We ran LDA on CaIrRuSi$_2$ (space group I$\bar{4}$m2) and found that its density of electronic states g(E) within roughly 0.2 eV on either side of the Fermi level is 0.489 states/eV per atom.

We ran r2SCAN on Be$_2$GeP$_4$Sn(100) (space group I$\bar{4}$) (film 13.2 angstroms in thickness) (remark: doubtful: the cells may differ in a second way, such as a distortion that only some of them made, so their differences needn't come from the stated change) and found that its VBM depth below vacuum is 5.22 eV.